* Fe2 Ra1 S4 in I4/m: r²SCAN formation energy -1.16 eV/atom
* Bi2 Ca1 S4 in Pnma: r2SCAN+rVV10 shifted to the HSE06 gap calculated onset above band gap 0.34 eV, onset of direct absorption at 10 per μm 2.91 eV, direct absorption at 589 nm 0.00 per μm, efficiency of an ideal solar cell 0.5 μm thick by direct absorption 12.3 %
* C11H9ClCuN9 in P21/m: r2SCAN+rVV10 mean Bader charge (Cu) 0.99 e, mean Bader charge (C) 0.49 e, mean Bader charge (N) -0.73 e, mean Bader charge (H) 0.09 e, mean Bader charge (Cl) -0.64 e
* HgZn3S4 in Pmn21: r²SCAN hole mass (along a) 0.64 m_e, hole mass (along b) 1.1 m_e, hole mass (along c) 1.6 m_e
* Pa1 Pb2 Rb3 S6 in C2/m: r2SCAN+rVV10 mean Bader charge (Rb) 0.80 e, mean Bader charge (Pb) 1.07 e, mean Bader charge (Pa) 2.34 e, mean Bader charge (S) -1.15 e
* Hf1 Mg4 N8 Nb3 in R-3m: r²SCAN interband ε2 (0.5 eV) 20, interband ε2 (0.75 eV) 5.4, interband ε2 (1 eV) 1.7, interband ε2 (1.25 eV) 0.64, interband ε2 (1.5 eV) 0.29, interband ε2 (2 eV) 0.22
* F7 Li4 Zn1 in Cm: r²SCAN magnetisation 0.098 T, spin polarisation at Fermi level -98 %
* Br8 Fe7 O18 Sb10 in P-1: r2SCAN+U+rVV10 bulk over shear modulus 2.25, longitudinal sound speed 3.13 km/s, transverse sound speed 1.65 km/s, mean sound speed 1.85 km/s, Debye temperature 207 K, minimum lattice thermal conductivity 0.51 W/(m K)
* Gd3 Ni1 Si2 in Pnma: r²SCAN colour CIELAB (L*) 73, colour CIELAB (a*) 1, colour CIELAB (b*) 2, colour CIELAB (C*) 2
* RbC3O3 in C2/m: r2SCAN+SOC r2SCAN gap with the coupling 1.15 eV
* Cu1 O9 P3 in Cc: r²SCAN nearest neighbours (P–O) 1.49 Å, nearest neighbours (Cu–O) 1.94 Å
* X2-Sc2SiO5 in C2/c: r²SCAN shear modulus 69.5 GPa, Young's modulus 178 GPa, Poisson ratio 0.28, density 3.51 g/cm³, hydrostatic bulk modulus 128 GPa, universal anisotropy index 0.65 [lab value: density 3.49 g/cm³]